Calculated properties

Calculations on the Hf-Si pair (Hf_Al–Si_Al) in theta-aluminium oxide (charge +1, spin 1/2, on the Al site with 4 O at a mean 1.77 Å and the Al site with 6 O at a mean 1.93 Å, about Cs symmetry, nucleus: Al with 6 O at 1.84 to 2.01 Å, 4.38 Å from the atom with the most spin) with HSE06 (remark: this charge is never the stable one; the isotropic part lacks core polarization) yield an isotropic ²⁷Al HFCC of 32.4 MHz and a b(²⁷Al) = (A_∥ − A_iso)/2 of 1.45 MHz.